Within DD-PBE0 on HSE06 geometries, Zr on In's site next to interstitial F in bixbyite In2O3 [Ia-3] (charge +1, spin 1/2, on the In site with 6 O at a mean 2.19 Å, about C1 symmetry, nucleus: O with 4 In at 2.13 to 2.23 Å, 2.62 Å from the atom with the most spin) (remark: a lower, rearranged state exists) is found to have an isotropic ¹⁷O HFCC of -11.8 MHz, an anisotropic ¹⁷O hyperfine coupling constant b (A∥ = a + 2b) of -13.2 MHz, an electric quadrupole interaction constant eQV_zz/h of O-17 of -1.08 MHz and a N↑ − N↓ in the atom's Voronoi cell of 0.073 electrons.
A pair made of antimony at a substitutional site and interstitial silicon (Sb(Si)–Si(i)) in Si (silicon) (net spin 0 μB at charge +3 and 1 μB at charge +2, in a metastable form at charge +2) was studied in HISS (remark: the pair isn't bound at some charges; this method missed its lab check), where its (+3/+2) level relative to the valence band maximum equals 0.42 eV and its (+3/+2) level's depth below the conduction band minimum equals 1.00 eV.
volume diffusion of phosphorus in rhodium was studied in DFT-r2SCAN (remark: this method missed its lab check), where its migration energy of the P–vacancy pair on Rh sites equals 0.74 eV and its migration barrier of the P interstitial or interstitialcy equals 2.13 eV.
Within r2SCAN + T-matrix, a lanthanum atom occupying a carbon lattice site (LaC) in 4H-silicon carbide [P63mc] (4H polytype, hexagonal (h) C site, charge +2, 1 unpaired electron, La relaxed off the site) (remark: not checked against measurements; the defect's scattering is probably a little low; a charged defect's resonance can depend on the cell's size; leaves out scattering by the defect's spin or reorientation) is found to have a ν_res, lowest resonant scattering frequency of phonons, sharp or broad, from phase shifts of 3.2 THz.
Within rev-vdW-DF2, an ordered monolayer of the thiol C10H5F17S (R-SH → RS* + H*, R = 1H,1H,2H,2H-perfluorodecyl, H* on a surface anion) on bare AlN(10-10) (2.16 molecules per nm², 1 per cell) (remark: this kind of calculation missed its lab check) is found to have a coating thickness t (highest atom of the surface before coating to highest atom of the monolayer, H ignored) of 9.6 angstrom.
The etch step (*O)3SiF + H(g) → (*O)2SiHF + *O• (H• breaking the Si-O back bond, from the Si side) on a-SiO2 surface, F surface density 4.1 nm⁻² (at a site where one Si atom starts bonded to F at 1.56, O at 1.61, O at 1.62, O at 1.63 Å, 1.45 nm² cell) was studied in transition-state theory on RPBE//r2SCAN+rVV10 (remark: r2SCAN+rVV10 missed its lab check on barriers; one patch of a glass that a learned potential made; one site of one small amorphous model; semilocal DFT tends to lower or remove radicals' barriers; the surface is metastable, as it has a lower form), where its log10(rate/s⁻¹) per free site, from the gas at 1 Torr and 25 °C equals -30.2, its log10(rate/s⁻¹) per free site, from the gas at 1 Torr and 250 °C equals -15.0 and its log10(rate/s⁻¹) per free site, from the gas at 1 Torr and 600 °C equals -7.0.
One impact of a neutral 35 eV Ar atom on fluorinated monoclinic HfO2(-111) surface with 18.3 F atoms per nm² (incident along the normal, aimed at a point 0.1 Å from the highest atom, which is F, on a line that passes 0.08 Å from F 1.8 Å above the top and 0.69 Å from Hf at the top, slab at 0 K) was studied in r2SCAN molecular dynamics (remark: not checked against measurements; one trajectory, not a mean), where its number of the slab's bonds left broken between the atoms that remain, after relaxing equals 7 and its new-bond count of the slab between retained atoms, after relaxing equals 6.
Within HSE06 + transition-state theory with a kT/h prefactor, an O vacancy near the interface of HfO2/SiO2 on Si(001) (model 2) (0.5 Å into the Si from interface 1, the upper (001) face of Si against SiO2, total charge 0, reaction: Si-Si + H2O → Si-OH + H-Si) (remark: one path at one site in one model; not checked against measurements) is found to have a common logarithm of the forward rate coefficient in s⁻¹, with zero-point correction, at 125 °C of -4.4, a common logarithm of the forward rate coefficient in s⁻¹, with zero-point correction, at 400 °C of 2.9, a base-10 logarithm of the reverse rate constant (s⁻¹) including zero-point energy at 125 °C of -8.0 and a base-10 logarithm of the reverse rate constant (s⁻¹) including zero-point energy at 400 °C of 0.8.
ferroelectric orthorhombic (Pca2_1) Hf0.5Zr0.5O2(111) sandwiched between short-circuited Pt(111) electrodes (6 cation planes thick, ordered alloy, fcc Pt strained to fit the film, abrupt single-domain model, polarization counted from cubic fluorite, with 1/2 H added for each outermost cation at its top interface, polarized away from the top interface) was studied in LDA on r2SCAN+rVV10 geometries (remark: not checked against measurements), where its internal electric field along the film normal (positive along the polarization) equals 1.6 MV/cm.
Within HISS, a bismuth atom occupying a lanthanum lattice site (BiLa) in hexagonal lanthanum(III) oxide (net spin 0 μB at charge +2 and 1 μB at charge +1) (remark: one charge is never the lowest (negative U); one vibration describes it poorly; such barriers missed their lab check, and real ones can be far lower) is found to have a classical barrier to electron trapping by the defect in charge state +2, from configuration-coordinate curves of 1.02 eV and a Marcus barrier for electron capture in charge state +2 of 0.26 eV.
Within DFT-r2SCAN, an O atom (bonded to 3 Ga; 2.48 Å from the defect) at an O vacancy holding two H (charge 0; as two H on metals; the missing O was bonded to 1 In and 2 Ga; nearest metals Ga at 1.6 Å, Ga at 2.1 Å, In at 2.4 Å, Ga at 3.2 Å and Ga at 3.6 Å) in amorphous In-Ga mixed oxide with a molar In-to-Ga ratio of 1:5 (remark: such values missed their lab check; a learned potential made the glass) is found to have an oxygen-17 quadrupolar coupling C_Q of 5.53 MHz and a η (EFG) of 0.34.
Within LAK ΔSCF on r2SCAN geometries, an O atom (of a hydroxyl; neighbours Zn at 2.00 Å (which has 4 O), Zn at 2.05 Å (4 O), Zn at 2.34 Å (5 O); H at 0.981 Å; 0.98 Å from the defect) at interstitial H (charge +1; as a hydroxyl; nearest metals Zn at 2.3 Å, Zn at 2.4 Å, Ga at 2.6 Å, Zn at 2.7 Å and Zn at 3.1 Å) in amorphous Ga-Zn mixed oxide with a molar Ga-to-Zn ratio of 1:2 (remark: a learned potential made the glass; includes a lasting rearrangement of the glass; without the cell's charged background, about 0.2 eV higher per unit of positive charge) is found to have an O 1s chemical shift in binding energy, referenced to the average of all O sites in the defect-free film of 1.30 eV.
Within r2SCAN+rVV10, HfO2 in the tetragonal P42/nmc phase with 3.12% barium and 3.12% tungsten substitution on the cation sublattice (stress-free, one quasi-random Hf30BaWO64 cell) (remark: not checked against measurements; the tetragonal cell is distorted, and is tetragonal only on average) is found to have an isotropic aggregate bulk modulus, (K_V + K_R)/2 of 193 GPa and a G_H of 68 GPa.
An O atom (bonded to 3 In and 1 Ga at 1.83 to 2.65 Å) in amorphous 5:1:6 indium-gallium-zinc oxide (defect-free, quenched sample 5) was studied in LAK on r2SCAN geometries (remark: such values missed their lab check; a learned potential made the glass), where its oxygen-17 quadrupolar coupling C_Q equals 3.27 MHz.
A potassium atom occupying a dysprosium lattice site (KDy) in Dy2O3 (dysprosium(III) oxide) [Ia-3] (on the 8a site with 6 O neighbours at a mean 2.28 Å) was studied in DD-RSH-CAM (remark: a charge may not be stable; the host's gap may be too wide; 4f levels left out), where its (0/-1) level relative to the valence band maximum equals 2.06 eV, its (0/-1) level's depth below the conduction band minimum equals 4.67 eV, its (-1/-2) level relative to the valence band maximum equals 2.26 eV and its (-1/-2) level's depth below the conduction band minimum equals 4.47 eV.
Within DFT-r2SCAN, In_Si near the Si4O5N2/Si(001) interface (3.4 Å into the Si from interface 1) (remark: one site in one model; shallow levels aren't counted) is found to have a stable defect charge state q from VBM to CBM of Si of -1 e.
Within DFT-r2SCAN, a chlorine atom occupying a carbon lattice site (ClC) in B4C (boron carbide) [Cm] (on the 2a site with 4 B neighbours at a mean 1.56 Å) (remark: this charge state isn't settled) is found to have a μ_Cl in the PAW sphere at defect charge state q = +2 of 0.00 Bohr magnetons.
Within optB88-vdW//rev-vdW-DF2, the reaction CH3C(O)O* + O* → CH2C(O)O* + OH* on the Pt(111) surface (remark: the same calculation in rev-vdW-DF2 missed its lab check) is found to have an E_a relative to separately adsorbed reactants of 1.84 eV.
Bi on Al's site in alpha-Al2O3 [R-3c] (charge -1, spin 1/2, about C3 symmetry, nucleus: O with 3 Al at 1.80 to 1.91 Å, 2.6 Å from the atom with the most spin, mean of 3 alike) was studied in DFT-HSE06, where its principal component of A(¹⁷O) with the smallest absolute value equals -46.5 MHz, its ¹⁷O A-tensor eigenvalue of intermediate magnitude equals -46.5 MHz, its largest-magnitude principal value of the ¹⁷O hyperfine tensor equals -68.0 MHz and its core spin-polarisation contribution to A_iso(¹⁷O) equals 5.02 MHz.
h-BN-like ZnO with 4.17% Ga and 2.08% compensating vacancies on the cation sublattice, constrained to be planar (stress-free, one quasi-random Zn45Ga2O48 cell) was studied in DFT-r2SCAN (remark: not checked against measurements), where its energy relative to the wurtzite phase equals 103.7 meV per formula unit.
A Hf atom (in a molecule with no bond to the surface; bonded to O and 11 C) of intact adsorbed Hf(MeCp)2Me(OMe) on (0001) face of beta-Si3N4 bearing 6.0 NH2 and 6.0 NH species per square nanometre (coverage 0.67 per nm²) was studied in r2SCAN ΔSCF on r2SCAN+rVV10 geometries (remark: not checked against measurements; less sure for a transition metal in a compound), where its core-level Hf 4f7/2 binding-energy shift (relative to Hf bonded to O and 11 C in gaseous Hf(MeCp)2Me(OMe)) equals -0.96 eV, its initial-state part of the Hf 4f7/2 shift (relative to Hf bonded to O and 11 C in gaseous Hf(MeCp)2Me(OMe)) equals -0.26 eV and its final-state (screening) part of the Hf 4f7/2 shift (relative to Hf bonded to O and 11 C in gaseous Hf(MeCp)2Me(OMe)) equals -0.70 eV.
Within DFT-HSE06, an interfacial As dangling bond backed by two Ga and one Al, with F added, in Al2O3 on As-terminated GaAs(001) (1.0 Å into the GaAs from interface 2, the lower As-terminated (001) face of GaAs against Al2O3) (remark: one site in one model; the site was built around H, so may be tight; a lower structure may be missing; the passivant doesn't stay bonded at the defect; includes a wider rearrangement of the stack; the defect moves or rebonds away from this site; not checked against measurements) is found to have a fluorine binding energy (positive when bound, relative to the free atom) for a charge-conserving reaction at q = -1 of 4.98 eV and a binding energy with respect to free atomic fluorine for a mid-gap Fermi level in GaAs (positive means favourable) of 4.06 eV.
Within rev-vdW-DF2, an ordered monolayer of the thiol C18H38S (R-SH → RS* + H*, R = octadecyl, H* on a surface anion) on unpassivated (010) face of β-Ga2O3 (2.91 molecules per nm², 2 per cell) (remark: this kind of calculation missed its lab check) is found to have a coating thickness t (highest atom of the surface before coating to highest atom of the monolayer, H ignored) of 14.1 angstrom.
Randomly placed Ti atoms on Sc sites in Al3Sc [Pm-3m] (12.0 per 100 lattice sites, or 48% of the Sc sites) was studied in DFT-PBEsol, where its N(E_F) equals 0.36 states/(eV atom).